Calculated properties

| Compound | Functional | Remark | r(Br···Si) of the scissile bond in the transition structure [Å] | ν‡ (magnitude of the imaginary frequency, fixed slab) [cm^-1] | net adsorbate charge at the transition state from Bader analysis [e] | ΔE_ZPE‡ for the forward reaction [eV] |
|---|---|---|---|---|---|---|
| cleavage of adsorbed SiBrI2 into adsorbed SiI2 and one Br adatom on the Si-terminated (021) face of TiSi2 in the C49 structure (lattice constants ordered a < c < b) | rev-vdW-DF2 | the surface itself rearranges | 2.63 | 77 | -0.95 | -0.03 |